Simulation summary

[HSE06] RbVN2 (space group Fd-3m, No. 227): calculated widest gap near the Fermi level = 1.313 eV, calculated gap between filled and empty levels = 1.313 eV
[vdW-DF2] YbHg2 (space group P6/mmm, No. 191), substitutional Ta impurity at the Yb site (Ta(Yb)), 1 out of 12: substitution energy = 4.4 eV
[r²SCAN+SOC] Ta5W4Cu (space group P4/mmm), (110) surface, 9.1 Å film: work function = 4.8 eV
[SevenNet-0 (machine-learned potential)] tantalum dioxide (space group I41/a, No. 88), (1 1 0) slab, 6.8 Å thick film: surface energy = 1.0 J/m2
[PBEsol] manganese sulfide (space group Cmc21, No. 36), substitutional N impurity at the S site (N(S)), 1 out of 16: substitution energy = 0.9 eV
[r2SCAN] La2Au2Ga (space group P4/mbm, No. 127), (1 0 0) slab, 11.8 Å thick film: density of states within about 0.2 eV of the Fermi level = 0.800 states/eV per atom
[PET-OMat-S (machine-learned potential)] TiPt12Sn3 (space group P4/mmm, No. 123), substitutional In impurity at the Sn site (In(Sn)) (site 1 of 2), 1 out of 6: substitution energy = -0.2 eV
[HSE03] Y2OS2 (space group P21/c, No. 14), (0 0 1) slab, 13.4 Å thick film (remark: doubtful: it includes the strain energy of another functional's geometry): surface energy = 0.8 J/m2
[WC] MoAu5 (space group Amm2): density of states within about 0.4 eV of the Fermi level = 0.624 states/eV per atom, spin polarisation near the Fermi level = 11.97 %, largest spin moment on one atom = 0.789 μB
[HSE12] Zr2Ti3V3N4 (space group Pm, No. 6), substitutional B impurity at the N site (B(N)) (next to 2 Ti and 4 V), 1 out of 8: density of states within about 0.4 eV of the Fermi level = 0.318 states/eV per atom
[HSE06] BaMgAg (space group I4/mmm, No. 139), neutral Ag-site vacancy (V(Ag)), 30-atom cell, μ_i = μ_i(pure element) (remark: doubtful: it includes the strain energy of another functional's geometry): formation energy = 0.8 eV
[PET-OMat-S (machine-learned potential)] Cs2LiSb (space group Cmcm, No. 63), (0 1 0) slab, 13.1 Å thick film: surface energy = 0.3 J/m2
[SG4] Ti3Ni2Au3 (space group P-62m, No. 189), substitutional Pt impurity at the Au site (Pt(Au)), 1 out of 9 (remark: doubtful: it includes the strain energy of another functional's geometry): substitution energy = -0.8 eV
[HSE06] BaScAuTe3 (space group Cmcm, No. 63), (1 1 0) slab, 12.5 Å thick film (remark: doubtful: the cells may differ in a second way, such as a distortion that only some of them made, so their differences needn't come from the stated change): electron affinity = 3.6 eV
[MS-PBEl] Pb4SnSe2Te3 (space group C2/m, No. 12), substitutional Bi impurity at the Te site (Bi(Te)) (site 2 of 2), 1 out of 9 (remark: doubtful: it includes the strain energy of another functional's geometry): substitution energy = 1.4 eV
[PBEsol] TaNb4Mn5 (space group P4/mmm), (101) surface, 8.9 Å film: surface energy = 3.5 J/m2
[r2SCAN] CaLu2O4 (space group Cmcm, No. 63), substitutional Sb impurity at the Ca site (Sb(Ca)), 1 out of 4: net spin moment of the cell = 1 μB, largest spin moment on one atom = 0.174 μB
[HSE06] Y6In2C (space group Fm-3m, No. 225), (1 1 1) slab, 22.4 Å thick film: density of states within about 0.2 eV of the Fermi level = 0.609 states/eV per atom
[rVV10] Ta2AgF12 (space group P-1), sheet, 2 layers: density of states within about 0.2 eV of the Fermi level = 0.376 states/eV per atom
[r2SCAN] Pd2AuAgSn4 (space group P-3m1, No. 164), neutral Au-site vacancy (V(Au)), 32-atom cell, μ_i = μ_i(pure element): formation energy = 1.1 eV
[PBEsol] WZn6 (space group Fm-3m, No. 225), neutral W-site vacancy (V(W)), 28-atom supercell: density of states within about 0.4 eV of the Fermi level = 0.293 states/eV per atom
[SCAN+rVV10] CdHg3SSe3 (space group Amm2, No. 38): energy of mixing from Cd4SSe3 and Hg4SSe3 in the Amm2 structure = -2.521 meV/atom
[PBEsol] NaBaSr3Ta3O12 (space group R-3m, No. 166) (remark: doubtful): hole mass (harmonic mean over directions) = 1.103 m_e
[r2SCAN] CsBiSTe (space group R3m), (11-20) surface, 10.9 Å film: ionization energy = 4.1 eV